- RhPd2In6 (P-3m1, no. 164): WC electronic DOS in a window of about ±0.2 eV centered on the Fermi energy 0.437 states/eV per atom
- BaRu2O6(1 0 0) slab (Pbam, no. 55), 6.0-Å-thick slab: r2SCAN+D3(BJ)-ATM electronic DOS in a window of about ±0.2 eV centered on the Fermi energy 0.502 states/eV per atom
- AgCuIn2Bi2 (F222, no. 22): HSEsol electronic DOS in a window of about ±0.2 eV centered on the Fermi energy 0.344 states/eV per atom
- AuCd-type NbPt: r2SCAN+SOC electronic DOS in a window of about ±0.2 eV centered on the Fermi energy 0.824 states/eV per atom, average vF 4.049 10⁵ m/s
- V5W4Ru, (101)-oriented film, around 9 Å thick, {510} surface in the parent cubic setting: HISS electronic DOS in a window of about ±0.2 eV centered on the Fermi energy 0.462 states/eV per atom
- TaCo2Ni (I-4m2): HSE06 hybrid DFT electronic DOS in a window of about ±0.2 eV centered on the Fermi energy 0.303 states/eV per atom, spin polarisation in the vicinity of the Fermi level -17.94 %, maximum site-projected spin moment 1.780 Bohr magnetons
- HfCoSi2(1 0 0) slab (Cmcm, no. 63), 9.3-Å-thick slab: DFT (PBEsol) electronic DOS in a window of about ±0.2 eV centered on the Fermi energy 0.565 states/eV per atom
- BaTaSe3(10-10) slab (P63/mmc, no. 194), 18.4-Å-thick slab: vdW-DF-cx electronic DOS in a window of about ±0.2 eV centered on the Fermi energy 0.357 states/eV per atom
- CaLa2Pd2 (P4/mbm, no. 127): HISS electronic DOS in a window of about ±0.2 eV centered on the Fermi energy 0.717 states/eV per atom
- Fe3CoPt4 (P4/mmm): r2SCAN meta-GGA electronic DOS in a window of about ±0.2 eV centered on the Fermi energy 0.623 states/eV per atom, spin polarisation in the vicinity of the Fermi level -56.24 %, maximum site-projected spin moment 3.283 Bohr magnetons
- Sc5Co4Ga(1 1 0) slab (P4/mmm, no. 123), 4.4-Å-thick slab: HSE06 hybrid DFT electronic DOS in a window of about ±0.2 eV centered on the Fermi energy 0.424 states/eV per atom, spin polarisation in the vicinity of the Fermi level -28.97 %, maximum site-projected spin moment 1.769 Bohr magnetons
- HfTiTaPd(1 1 0) slab (P4mm, no. 99), 11.4-Å-thick slab: r2SCAN+SOC electronic DOS in a window of about ±0.2 eV centered on the Fermi energy 1.061 states/eV per atom
- NiCuAl2(1 1 0) slab (Fm-3m, no. 225), 6.2-Å-thick slab: r2SCAN+rVV10 (remark: doubtful) electronic DOS in a window of about ±0.2 eV centered on the Fermi energy 0.417 states/eV per atom
- Fe2PtPdNi2(1 1 0) slab (P4/mmm, no. 123), 3.7-Å-thick slab: r2SCAN+rVV10 electronic DOS in a window of about ±0.2 eV centered on the Fermi energy 0.917 states/eV per atom, maximum site-projected spin moment 3.319 Bohr magnetons
- NbWMo (I4mm, no. 107): HSE06 hybrid DFT electronic DOS in a window of about ±0.2 eV centered on the Fermi energy 0.326 states/eV per atom, average vF 9.237 10⁵ m/s
- CaScNi2Al4(0 1 0) slab (Amm2, no. 38), 4.0-Å-thick slab: HSE06 hybrid DFT electronic DOS in a window of about ±0.2 eV centered on the Fermi energy 0.550 states/eV per atom
- Pt, (10-10) film, about 10 Å thick, with Rh for the outermost Pt: r2SCAN meta-GGA electronic DOS in a window of about ±0.2 eV centered on the Fermi energy 1.706 states/eV per atom
- Hf6C5O(0 1 0) slab (C2/m, no. 12), 4.9-Å-thick slab: DFT (PBEsol) electronic DOS in a window of about ±0.2 eV centered on the Fermi energy 0.649 states/eV per atom
- Ti3ZnN(10-10) slab (P63/mmc, no. 194), 14.7-Å-thick slab: r2SCAN meta-GGA electronic DOS in a window of about ±0.2 eV centered on the Fermi energy 0.645 states/eV per atom
- Sr2NiCu3Si2 (P3m1, no. 156): r2SCAN meta-GGA electronic DOS in a window of about ±0.2 eV centered on the Fermi energy 0.378 states/eV per atom
- Zr3Sn(1 1 1) slab (Pm-3m, no. 221), 12.7-Å-thick slab: r2SCAN meta-GGA electronic DOS in a window of about ±0.2 eV centered on the Fermi energy 1.087 states/eV per atom
- Rh8Pt(1 0 0) slab (I4/mmm, no. 139), 8.1-Å-thick slab: r2SCAN+SOC electronic DOS in a window of about ±0.2 eV centered on the Fermi energy 1.606 states/eV per atom
- GdCu2Ge2(1 0 0) slab (I4/mmm, no. 139), 8.1-Å-thick slab: DFT (PBEsol) electronic DOS in a window of about ±0.2 eV centered on the Fermi energy 0.741 states/eV per atom, spin polarisation in the vicinity of the Fermi level -22.91 %, maximum site-projected spin moment 7.014 Bohr magnetons
- CaIrSn3(1 0 0) slab (I4mm, no. 107), 9.5-Å-thick slab: MVS electronic DOS in a window of about ±0.2 eV centered on the Fermi energy 0.428 states/eV per atom
- HfTa2Nb2, (0001)-oriented film, ca. 10 Å thick, in the ordered crystal's own setting: LDA+SOC electronic DOS in a window of about ±0.2 eV centered on the Fermi energy 1.455 states/eV per atom
- La2Au(0 0 1) slab (Pnma, no. 62), 18.8-Å-thick slab: SG4 electronic DOS in a window of about ±0.2 eV centered on the Fermi energy 1.139 states/eV per atom
- Ta2Nb2CN(11-20) slab (P3m1, no. 156), 4.7-Å-thick slab: r2SCAN meta-GGA (remark: doubtful) electronic DOS in a window of about ±0.2 eV centered on the Fermi energy 0.692 states/eV per atom
- NpFe2Si2 (I4/mmm, no. 139): r2SCAN meta-GGA (remark: doubtful: it relaxed to a cell whose proportions differ from the given one's by over 8%) electronic DOS in a window of about ±0.2 eV centered on the Fermi energy 0.467 states/eV per atom, spin polarisation in the vicinity of the Fermi level 33.04 %, maximum site-projected spin moment 3.529 Bohr magnetons
- Ag4Al3 (Cm, no. 8): vdW-DF-cx electronic DOS in a window of about ±0.2 eV centered on the Fermi energy 0.312 states/eV per atom
- Sr2Ag(1 0 1) slab (I4/mcm, no. 140), 15.8-Å-thick slab: r2SCAN+SOC (remark: doubtful) electronic DOS in a window of about ±0.2 eV centered on the Fermi energy 0.771 states/eV per atom
- Ca2BiAs(1 1 0) slab (P4/mmm, no. 123), 12.5-Å-thick slab: r2SCAN+SOC electronic DOS in a window of about ±0.2 eV centered on the Fermi energy 0.546 states/eV per atom
- MgIn6Sn2 (P-3m1), (0001) surface, 9.9 Å film: HSE06 hybrid DFT (remark: doubtful) electronic DOS in a window of about ±0.2 eV centered on the Fermi energy 0.543 states/eV per atom